MoIr2Pt (space group Ama2, no. 40)
functional: r2SCAN meta-GGA
mean Bader basin volume (Mo): 11.8 Å³
mean Bader basin volume (Ir): 15.6 Å³
mean Bader basin volume (Pt): 15.7 Å³

VCr2Ge (space group P4_2/mmc, no. 131)
functional: r2SCAN meta-GGA
mean Bader basin volume (V): 10.8 Å³
mean Bader basin volume (Cr): 11.7 Å³
mean Bader basin volume (Ge): 16.8 Å³

Mg3Pd7P4 (space group C2/m, no. 12)
functional: r2SCAN meta-GGA
mean Bader basin volume (Mg): 6.0 Å³
mean Bader basin volume (Pd): 18.5 Å³
mean Bader basin volume (P): 17.8 Å³

C12H8O2 (space group P2_1/c, no. 14)
functional: r2SCAN+rVV10
mean Bader basin volume (C): 9.9 Å³
mean Bader basin volume (H): 5.7 Å³
mean Bader basin volume (O): 17.9 Å³

Ca2RhZn (space group Amm2, no. 38)
functional: r2SCAN meta-GGA
mean Bader basin volume (Ca): 15.7 Å³
mean Bader basin volume (Rh): 36.3 Å³
mean Bader basin volume (Zn): 28.3 Å³

Hf3Fe4Ge2Si2 (space group Immm, no. 71)
functional: r2SCAN meta-GGA
mean Bader basin volume (Hf): 13.7 Å³
mean Bader basin volume (Fe): 12.8 Å³
mean Bader basin volume (Ge): 19.8 Å³
mean Bader basin volume (Si): 15.3 Å³

LaY2Ni4Al2 (space group C2/m, no. 12)
functional: r2SCAN meta-GGA
mean Bader basin volume (La): 22.7 Å³
mean Bader basin volume (Y): 16.6 Å³
mean Bader basin volume (Ni): 21.1 Å³
mean Bader basin volume (Al): 13.6 Å³

HfTaB3 (space group Cmcm, no. 63)
functional: r2SCAN meta-GGA
mean Bader basin volume (Hf): 11.1 Å³
mean Bader basin volume (Ta): 13.2 Å³
mean Bader basin volume (B): 9.2 Å³